Simulation summary

| crystal | symmetry | system | theory | remark | ionisation energy [eV] |
|---|---|---|---|---|---|
| CaCdI4 | C2/m | sheet, 2 layers | TASK | - | 7.08 |
| MgTe | Pmmn | (010) surface, 21.0 Å film | BLYP | - | 5.25 |
| (010)-oriented Tl3Fr2I5 surface | #12 | film 10.1 angstroms in thickness | HSE06 | - | 5.31 |
| (100)-oriented KCsS surface | #129 | film 7.6 angstroms in thickness | r2SCAN | - | 2.98 |
| Pb2Sn2S3Se | P4mm | (110) surface, 11.7 Å film | PBEsol | - | 4.20 |
| SrAuBi | F-43m | (110) surface, 10.0 Å film | HSE06 | - | 3.17 |
| iron difluoride (FeF2) | #12 | (110) facet, film 12.0 angstroms in thickness | HISS | not the ground state; doubtful: this k-mesh is coarse for a metal | 6.43 |
| (11-20)-oriented Mg2SrF6 surface | #162 | film 5.2 angstroms in thickness | r2SCAN | - | 8.84 |
| AlGaS3 | #36 | 2D form, thickness of 2 layers | LDA | - | 6.76 |
| Bi2Sb4SeTe8 | #8 | 2D form, thickness of 2 layers | r²SCAN+D3(BJ) | doubtful | 4.91 |
| (10-10)-oriented NiSn2F6 surface | #147 | film 5.1 angstroms in thickness | r2SCAN | - | 6.28 |
| HfZrS4 | C2/m | sheet, 1 layer | rVV10 | - | 6.56 |
| lithium metagallate (LiGaO2) | #122 | (110) facet, film 4.7 angstroms in thickness | PBEsol | - | 5.92 |
| (100)-oriented Zn4CdMgO6 surface | #12 | film 6.5 angstroms in thickness | HLE16 | - | 6.69 |
| (11-20)-oriented Os2SrO6 surface | #162 | film 10.6 angstroms in thickness | PBEsol | doubtful: the cells may differ in a second way, such as a distortion that only some of them made, so their differences needn't come from the stated change | 4.76 |
| BaV2F12 | P1 | sheet, 1 layer | r²SCAN+rVV10 | - | 10.40 |